GGA-PBEsol gives Tl5Mg2CaLi2 in P4/mmm, no. 123 a ρ of 8.09 g/cm^3 and a D(E_F) of 0.37 per eV per atom.